DFT results

Within r2SCAN, an unsupported (110) film with a thickness of 0.62 nm, made of CoSi in P213 (12 layers, Si on both surfaces, cut plane 0.58 Å above the next Co/Si layer, 3.7 N per nm² as an ordered adlayer on the top surface, 300 K, current in the [001] direction, atom-resolved via projection onto atomic spheres) (remark: magnetic here, unlike the bulk, perhaps spuriously; functionals differ widely on its moments; the adsorbed layer is unstable against desorbing as molecules) is found to have a relative contribution of adsorbed nitrogen to the ballistic conductance of 3.9 %, a proportion of the total ballistic conductance G_bal in atomic plane 1 from the top (a plane of silicon) of 1.8 %, a G_layer/G_total (ballistic, layer 2 from the top, Co/Si) of 12.1 %, a proportion of the total ballistic conductance G_bal in atomic plane 3 from the top (a plane of cobalt) of 8.5 %, a proportion of the total ballistic conductance G_bal in atomic plane 4 from the top (a plane of cobalt) of 11.3 % and a G_layer/G_total (ballistic, layer 5 from the top, Co/Si) of 9.9 %. Within r2SCAN, an unsupported (101) film with a thickness of 0.78 nm, made of Ta2Si in I4/mcm (12 atomic planes, both surfaces ending in Ta 0.34 Å above the adjacent Si plane as cut, current in the [1-1-1] direction at 300 K, from atomic-sphere projections) is found to have a proportion of the total ballistic conductance G_bal in atomic plane 1 from the top (a plane of tantalum) of 15.6 %, a proportion of the total ballistic conductance G_bal in atomic plane 2 from the top (a plane of silicon) of 1.6 %, a proportion of the total ballistic conductance G_bal in atomic plane 3 from the top (a plane of tantalum) of 13.5 %, a proportion of the total ballistic conductance G_bal in atomic plane 4 from the top (a plane of tantalum) of 7.7 %, a proportion of the total ballistic conductance G_bal in atomic plane 5 from the top (a plane of silicon) of 0.5 % and a proportion of the total ballistic conductance G_bal in atomic plane 6 from the top (a plane of tantalum) of 11.0 %. An unsupported (110) film with a thickness of 1.83 nm, made of TiAl in P4/mmm (four-atom-cell Miller indices, 13-layer film, Al termination top and bottom, 300 K, current direction [1-10], atomic-sphere projected) was studied in r2SCAN (remark: magnetic here, unlike the bulk, perhaps spuriously; functionals differ widely on its moments), where its proportion of the total ballistic conductance G_bal in atomic plane 13 from the top (a plane of aluminum) equals 1.6 %. A free-standing 0.68 nm thick (11-20) film of Ru in P63/mmc (5 atomic layers, with 5 H atoms/nm² adsorbed in an ordered layer on the top face, 300 K, current along [0001], by projection on atomic spheres) was studied in r2SCAN (remark: magnetic here, unlike the bulk, perhaps spuriously; functionals differ widely on its moments), where its relative contribution of adsorbed hydrogen to the ballistic conductance equals 0.2 %, its proportion of the total ballistic conductance G_bal in atomic plane 1, counting from the top equals 18.1 %, its proportion of the total ballistic conductance G_bal in atomic plane 2, counting from the top equals 17.0 %, its proportion of the total ballistic conductance G_bal in atomic plane 3, counting from the top equals 19.9 %, its proportion of the total ballistic conductance G_bal in atomic plane 4, counting from the top equals 19.5 % and its proportion of the total ballistic conductance G_bal in atomic plane 5, counting from the top equals 25.4 %. A free-standing 3.11 nm thick (110) film of CuAl2 in I4/mcm (29 atomic layers, both faces Al-terminated and cut 1.35 Å above the next Al layer, with 4.9 H atoms/nm² adsorbed in an ordered layer on the top face, 300 K, current along [001], by projection on atomic spheres) was studied in r2SCAN, where its proportion of the total ballistic conductance G_bal in atomic plane 6 from the top (a plane of aluminum) equals 1.5 %, its proportion of the total ballistic conductance G_bal in atomic plane 7 from the top (a plane of copper) equals 7.4 %, its proportion of the total ballistic conductance G_bal in atomic plane 8 from the top (a plane of aluminum) equals 1.5 %, its proportion of the total ballistic conductance G_bal in atomic plane 9 from the top (a plane of aluminum) equals 3.1 %, its proportion of the total ballistic conductance G_bal in atomic plane 10 from the top (a plane of aluminum) equals 1.6 % and its proportion of the total ballistic conductance G_bal in atomic plane 11 from the top (a plane of copper) equals 7.9 %. Within r2SCAN, an unsupported (0001) film with a thickness of 0.71 nm, made of WC in P-6m2 (5 atomic layers, W-terminated on both sides, ordered O adlayer of 6.8 atoms/nm² on the top surface, T = 300 K, transport along [11-20], projected onto atomic spheres) is found to have a relative contribution of adsorbed oxygen to the ballistic conductance of 2.1 %, a proportion of the total ballistic conductance G_bal in atomic plane 1 from the top (a plane of tungsten) of 32.8 %, a proportion of the total ballistic conductance G_bal in atomic plane 2 from the top (a plane of carbon) of 1.8 %, a proportion of the total ballistic conductance G_bal in atomic plane 3 from the top (a plane of tungsten) of 21.9 %, a proportion of the total ballistic conductance G_bal in atomic plane 4 from the top (a plane of carbon) of 4.2 % and a proportion of the total ballistic conductance G_bal in atomic plane 5 from the top (a plane of tungsten) of 37.2 %.